{"compound": "InPt4Ce", "space_group": "F-43m", "method": "PET-OMat-S (machine-learned potential)", "V/N [A^3/atom]": 18.8}
{"compound": "Zn2SnSiAs4", "space_group": "I-42m", "method": "r²SCAN", "V/N [A^3/atom]": 23.2}
{"compound": "Cu3Co4Ni5", "space_group": "Pmm2", "system": "at 10 GPa", "method": "GGA-PBEsol", "V/N [A^3/atom]": 10.2}
{"compound": "CdAuY4", "space_group": "P4/mmm", "method": "SCAN+rVV10", "V/N [A^3/atom]": 27.4}